r2SCAN-L gives NiPd<sub>2</sub>Ta in P4/mmm, No. 123 a formation energy of -0.18 eV/atom. MACE-MPA-0 (machine-learned potential) predicts that Hf2ZrGa3Al6 in Fmmm has a G<sub>VRH</sub> of 79.78 GPa, a VRH Young's modulus of 190.7 GPa, a frequency of the highest optical mode at Γ in the computed cell of 287.1 cm-1, a ΔH<sub>mix</sub> relative to HfGaAl<sub>2</sub> (I4/mmm) and ZrGaAl<sub>2</sub> (I4/mmm) of -2.229 meV atom⁻¹, a ν (Hill average) of 0.195 and a longitudinal wave velocity of the polycrystalline aggregate of 5.613 km/s. r2SCAN0 predicts that HgPb<sub>3</sub>STe<sub>3</sub> in R3m, No. 160 (remark: doubtful: this method may have relaxed the cell to another structure than the given one) has a calculated energy gap of 1.34 eV. GGA-PBEsol predicts that LaLuCu2O2Te2 in P4mm (on the lattice of LaLuCu2O2Se2) (remark: without LO-TO splitting) has an ω<sub>max</sub>(Γ) of 498 cm-1.